First-principles data

The point defect Zr_Hf (site 1 of 2) in Hf3GeO8 (P2/m, no. 10) (1 of 6 replaced) was studied in DSH, where its calculated largest Eg near the Fermi energy equals 5.503 eV and its calculated occupied-unoccupied gap equals 5.503 eV.
cubic double perovskite strontium aluminum tantalate was studied in r2SCANh, where its calculated largest Eg near the Fermi energy equals 5.032 eV and its calculated occupied-unoccupied gap equals 5.032 eV.
Within DFT (LDA), a sheet of ScBi2SbSe6 is found to have a calculated largest Eg near the Fermi energy of 0.866 eV and a calculated occupied-unoccupied gap of 0.866 eV.
P substituting for Te in Be2SeTe (I-42d) (1 in 16) was studied in r2SCAN+rVV10, where its calculated largest Eg near the Fermi energy equals 2.502 eV and its calculated occupied-unoccupied gap equals 0.000 eV.